* PuCoAc2O8 (P-1, triclinic): r²SCAN+U J_s 0.19 T
* TiU3Ge5 (P6_3/mcm, hexagonal): DFT (r2SCAN) J_s 0.14 T, DOS spin polarization at E_F 30 %
* NiPO4 (nickel(III) phosphate) (C2, monoclinic): r²SCAN+U J_s 0.16 T, DOS spin polarization at E_F 100 %
* Au2MnIn (Fm-3m): DFT (r2SCAN) J_s 0.70 T, DOS spin polarization at E_F -31 %
* TaNp2UN4 (P2/m, monoclinic): DFT (r2SCAN) J_s 0.65 T, DOS spin polarization at E_F 11 %
* NpLa2Rb3Se6 (C2/m, monoclinic): r²SCAN+rVV10 J_s 0.12 T
* Ni2Y7Te2 (Imm2, orthorhombic): DFT (r2SCAN) J_s 0.036 T, DOS spin polarization at E_F 18 %
* IrCdBa3O6 (R-3c, rhombohedral): DFT (r2SCAN) J_s 0.066 T
* MnLa3Se6 (Cmc2_1, orthorhombic): r²SCAN+rVV10 J_s 0.16 T, DOS spin polarization at E_F 100 %
* Tl2Cs5Br12 (P-1, triclinic): r²SCAN+rVV10 J_s 0.015 T
* CePu3P4 (Cmmm): DFT (r2SCAN) J_s 0.96 T, DOS spin polarization at E_F 89 %
* BiEu2Ba2SbO (I4mm, tetragonal): r²SCAN+rVV10 J_s 0.73 T, DOS spin polarization at E_F 68 %